First-principles data

Calculations on NbRhSi (F-43m) with WC yield a heat of formation of -0.66 eV/atom.